With r2SCAN, we obtain for the (100) surface plane of hafnium dodecaboride (HfB12) (Fm-3m) (4 B termination above 4 B and, on the other side, HfB4 termination above 4 B) an average surface energy of 2.59 J m⁻² and a tensile surface stress averaged over both faces and all in-plane directions of 2.2 N/m.
With r2SCAN, we obtain for the (101) surface plane of BaZnGa2Si (Imm2) (Zn termination above Ga and, on the other side, Ba termination above Ga) an average surface energy of 0.86 J m⁻² and a tensile surface stress averaged over both faces and all in-plane directions of 1.4 N/m.
Calculations on the (001) surface plane of BaLaCuS3 (Pnma) (Ba termination above S and, on the other side, Cu termination above S) with r2SCAN yield an average surface energy of 0.59 J m⁻² and a tensile surface stress averaged over both faces and all in-plane directions of 0.7 N/m.
With r2SCAN, we obtain for the (0001) surface plane of Sc2N (R-3m) (Sc termination above N) an average surface energy of 1.34 J m⁻² and a tensile surface stress averaged over both faces and all in-plane directions of 0.2 N/m.
Calculations on the (10-11) surface plane of CoNb3S6 (P6322) (S termination above S, Nb, S, S, Nb, S, S, Nb, S and Co and, on the other side, Nb termination above S, S, Nb, S and Co) with r2SCAN yield an average surface energy of 1.40 J m⁻² and a tensile surface stress averaged over both faces and all in-plane directions of 0.6 N/m.
With r2SCAN, we obtain for the (100) surface plane of MnFe3B4 (Pm) (MnB termination above FeB and, on the other side, FeB termination above FeB and FeB) an average surface energy of 2.56 J m⁻² and a tensile surface stress averaged over both faces and all in-plane directions of 2.5 N/m.
Calculations on the (103) surface of Co2O(PO4) (I41/amd) (ending in O over P and, on the other side, ending in O over O, Co and O) with r2SCAN yield an average surface energy of 1.09 J m⁻² and a tensile surface stress averaged over both faces and all in-plane directions of 2.6 N/m.
Calculations on the (211) surface plane of Ca4Rh3H12 (Im-3m) (H termination above H (out of 4 H) and Ca2RhH2 and, on the other side, 3 H (out of 4 H) termination above Ca2Rh2) with r2SCAN yield an average surface energy of 1.01 J m⁻² and a tensile surface stress averaged over both faces and all in-plane directions of 0.9 N/m.
With r2SCAN, we obtain for the (100) surface plane of A15 Cr3Ir (Cr2Ir termination above Cr and, on the other side, Cr termination above Cr2Ir) an average surface energy of 2.49 J m⁻² and a tensile surface stress averaged over both faces and all in-plane directions of -0.4 N/m.
Calculations on the (01-120) surface plane of HgGa4Sb4Te (R3m) (HgGa4Sb4Te termination above HgGa4Sb4Te) with r2SCAN+rVV10 yield an average surface energy of 0.59 J m⁻² and a tensile surface stress averaged over both faces and all in-plane directions of 0.3 N/m.
With r2SCAN, we obtain for the (10-11) surface plane of Zr2Ru3Sb2 (R3m) (a half-occupied layer of Sb termination above Ru, Zr, Ru, Sb and Ru and, on the other side, a half-occupied layer of Sb termination above Zr) an average surface energy of 1.99 J m⁻² and a tensile surface stress averaged over both faces and all in-plane directions of 1.9 N/m.
With r2SCAN, we obtain for the (001) surface plane of ordered Cu2Hg0.6Zn0.4SnS4 (C2) (a half-occupied layer of Hg termination above S, Cu, S, Sn, S, Cu, S, Hg, S, Cu, S, Sn and S) an average surface energy of 0.44 J m⁻² and a tensile surface stress averaged over both faces and all in-plane directions of -0.1 N/m.
Calculations on the (100) surface plane of ordered Cd0.75Zn0.25O (Pmn21) (CdZnO2 termination above O and, on the other side, O termination above 2 Cd) with r2SCAN yield an average surface energy of 0.98 J m⁻² and a tensile surface stress averaged over both faces and all in-plane directions of -0.4 N/m.
Calculations on the (10-10) surface plane of YAg2Zn3 (P6/mmm) (YZn termination above Ag and, on the other side, Ag termination above 2 Zn) with r2SCAN yield an average surface energy of 1.18 J m⁻² and a tensile surface stress averaged over both faces and all in-plane directions of 0.5 N/m.
Calculations on the (110) surface of Mo5Al22 (Fdd2) (ending in Mo (out of MoAl) over 2 Al (out of 5 Al), 2 Al (out of MoAl3), Mo (out of MoAl3), 3 Al, half a plane of Al and 2 Mo and, on the other side, ending in half a plane of Al over 3 Al (out of MoAl3), MoAl (out of MoAl3), Al, 3 Al (out of 5 Al), Al (out of MoAl) and MoAl) with r2SCAN yield an average surface energy of 1.82 J m⁻² and a tensile surface stress averaged over both faces and all in-plane directions of 3.1 N/m.
Calculations on the (001) surface of Mn11Pd21 (P4/mmm) (ending in 4 Pd over 4 Pd and Mn6Pd2 and, on the other side, ending in Mn5Pd3 over 4 Pd) with r2SCAN yield an average surface energy of 1.70 J m⁻² and a tensile surface stress averaged over both faces and all in-plane directions of 1.7 N/m.